Computed values

formula & space group & case & functional & remark & formation energy from the elements [eV/atom] \\
\hline
Ge1 S3 Se1 Sn1 & P3m1, No. 156 & 1/1 superlattice & optB88-vdW & - & -0.29 \\
Au1 Bi1 Cl1 N1 & R3m, No. 160 & - & rSCAN & doubtful: it includes the strain energy of another functional's geometry & 0.54 \\